Compound  Space group  Case  Method  Remark  Result
ordered NiGe0.5Si0.5  #25  (001) biaxial strain, ε = +2%  PBE  -  DOS near EF (about ±0.2 eV) 0.313 states/eV per atom; mean Fermi velocity ⟨vF⟩ 5.697 10⁵ m/s
NbTaAsP  #44  (100) biaxial strain, ε = +0.5%  LDA  doubtful: the k-mesh, or the interpolation on it, may be too coarse  DOS near EF (about ±0.2 eV) 0.146 states/eV per atom
NiPtCoFe  #47  -  PBEsol  -  DOS near EF (about ±0.2 eV) 0.730 states/eV per atom; mean Fermi velocity ⟨vF⟩ 3.666 10⁵ m/s; spin polarisation in the vicinity of the Fermi level -39.65 %; maximum spin magnetic moment on a single atom 2.847 μB
AlV2C MAX phase  #194  under uniaxial strain of -1.2% in the [11-20] direction  LAK  -  DOS near EF (about ±0.2 eV) 0.516 states/eV per atom